Relaxed structures from a DFT study of C on N's site next to Hf on Al's site in AlN (P63mc)

They can include metastable forms, forms that only their symmetry keeps from distorting, and reference structures, such as a clean host or a free molecule. Many lattices were held, and may come from another functional. Learned potentials proposed many of the starting structures, and made any amorphous part.

A supercell with the defect (79 Al, 1 C, 1 Hf and 79 N atoms, charge +1, net moment 1 μB), relaxed in HSE06:
160
Lattice="-12.4285 0 0 6.2142 -5.3817 9.9579 -1.5536 13.4542 0" pbc="T T T"
Al -6.214 1.792 0.005
Al -3.109 1.795 0.005
Al -4.661 4.483 0
Al -12.429 12.555 0.002
Al -9.318 12.556 0.003
N -10.876 -0.909 1.9
N -7.761 -0.909 1.903
N -4.654 -0.885 1.898
N -1.566 -0.898 1.895
N -9.309 1.753 1.896
N -6.214 1.791 1.906
N -3.108 1.798 1.904
N -0.012 1.754 1.897
N -10.874 4.348 1.871
N -7.771 4.484 1.906
N -4.661 4.485 1.904
N -1.55 4.486 1.905
N -9.208 7.242 1.87
N -6.189 7.185 1.89
N -3.133 7.186 1.89
N -0.113 7.243 1.869
N -10.874 9.859 1.902
N -7.742 9.893 1.895
N -4.662 9.876 1.894
N -1.578 9.893 1.892
Al -10.875 0.878 2.489
Al -7.754 0.877 2.495
Al -4.658 0.901 2.496
Al -1.57 0.882 2.493
Al -9.283 3.518 2.492
Al -0.038 3.519 2.492
Al -6.207 3.58 2.495
Al -3.114 3.584 2.496
Hf -10.875 6.277 2.492
Al -7.697 6.278 2.492
Al -4.661 6.278 2.49
Al -1.624 6.279 2.492
Al -9.282 9.036 2.492
Al -6.203 8.978 2.486
Al -3.119 8.98 2.486
Al -0.038 9.037 2.492
Al -10.873 11.664 2.491
Al -7.75 11.678 2.493
Al -4.665 11.664 2.492
Al -1.568 11.677 2.488
N -9.32 -1.794 4.389
N -6.201 -1.78 4.395
N -3.113 -1.792 4.396
N -0.01 -1.78 4.387
N -7.755 0.884 4.396
N -4.659 0.902 4.4
N -1.568 0.889 4.395
N 1.554 0.888 4.39
N -9.302 3.545 4.384
N -0.02 3.546 4.384
N -6.213 3.584 4.396
N -3.108 3.587 4.396
N -7.728 6.281 4.384
N -4.661 6.276 4.387
N -1.593 6.283 4.383
N -9.296 9.008 4.385
N -6.209 8.971 4.389
N -3.112 8.974 4.388
N -0.025 9.009 4.384
C 1.553 6.278 4.577
Al -7.763 -0.906 4.981
Al -4.655 -0.886 4.992
Al -1.562 -0.898 4.983
Al 1.552 -0.904 4.979
Al -9.31 1.759 4.982
Al -6.211 1.79 4.989
Al -3.111 1.795 4.99
Al -0.012 1.76 4.982
Al 1.554 4.351 5.006
Al -7.766 4.481 4.979
Al -4.661 4.485 4.98
Al -1.555 4.483 4.979
Al -9.209 7.242 5.008
Al -6.189 7.181 4.985
Al -3.132 7.183 4.984
Al -0.112 7.244 5.008
Al -7.744 9.891 4.984
Al -4.662 9.871 4.981
Al -1.576 9.894 4.984
Al 1.553 9.871 4.981
N -6.21 -3.588 6.881
N -3.107 -3.591 6.88
N -0.004 -3.584 6.881
N 3.106 -3.59 6.878
N -7.769 -0.904 6.88
N -4.659 -0.893 6.904
N -1.554 -0.901 6.881
N 1.553 -0.902 6.879
N -6.211 1.791 6.901
N -3.11 1.793 6.901
N 0 1.787 6.879
N 3.107 1.787 6.879
N -7.771 4.486 6.876
N -4.661 4.489 6.879
N -1.55 4.487 6.876
N 1.554 4.464 6.891
N -9.306 7.185 6.892
N -6.211 7.176 6.882
N -3.11 7.176 6.881
N -0.015 7.187 6.892
Al 1.553 6.279 7.445
Al -6.219 -1.798 7.466
Al -3.1 -1.802 7.466
Al 0 -1.793 7.473
Al 3.105 -1.795 7.469
Al -7.773 0.888 7.463
Al -4.66 0.898 7.489
Al -1.549 0.889 7.465
Al 1.553 0.89 7.466
Al -6.214 3.597 7.46
Al -3.106 3.598 7.461
Al -0.01 3.578 7.475
Al 3.117 3.578 7.475
Al -7.757 6.276 7.477
Al -4.66 6.281 7.474
Al -1.564 6.277 7.477
Al -6.212 8.969 7.471
Al -3.106 8.969 7.472
Al -0.003 8.985 7.48
Al 3.107 8.983 7.477
N 1.551 6.28 9.35
N -4.661 -4.487 9.37
N -1.548 -4.49 9.369
N 1.554 -4.479 9.372
N 4.654 -4.484 9.369
N -6.225 -1.806 9.366
N -3.096 -1.807 9.366
N 0.001 -1.796 9.374
N 3.105 -1.795 9.371
N -4.66 0.897 9.442
N -1.541 0.891 9.364
N 1.553 0.892 9.363
N 4.648 0.891 9.363
N -6.218 3.604 9.361
N -3.102 3.604 9.362
N 0 3.587 9.368
N 3.107 3.588 9.368
N -7.77 6.284 9.369
N -4.659 6.281 9.373
N -1.551 6.284 9.369
Al -4.66 -0.946 9.916
Al -6.255 1.818 9.914
Al -3.067 1.818 9.915
Al -6.219 -3.604 9.956
Al -3.101 -3.606 9.954
Al -1.548 -0.902 9.955
Al 4.655 -0.902 9.954
Al 0.011 1.795 9.951
Al 3.095 1.795 9.951
Al -4.66 4.491 9.953
Al -1.543 4.497 9.955
Al 1.553 4.491 9.951
Al 4.651 4.496 9.954
Al 0.004 7.18 9.954
Al 3.099 7.175 9.952
